Calculations on monoclinic Pb<sub>2</sub>Nb<sub>2</sub>O<sub>7</sub> in C2/m with DFT-r2SCAN yield a formation energy per atom of -2.32 eV/atom.

With DFT-PBEsol, we obtain for orthorhombic B<sub>3</sub>AlP<sub>3</sub>As in Pmm2 a formation energy per atom of -0.21 eV/atom.